First-principles data

Q: What does r2SCAN meta-GGA give for SrHfRh2 intermetallic (P4/mmm)?
A: The Hf 5d orbital occupancy per atom is 2.8, the band center ε_5d − EF of occupied Hf states is -2.97 eV, the Rh 4d orbital occupancy per atom is 8.5 and the band center ε_4d − EF of occupied Rh states is -2.46 eV.

Task: estimate the HSE06 hybrid DFT result for the cesium cobalt fluoride Cs2CoF6 (Fm-3m).
Answer: calculated bandgap 3.82 eV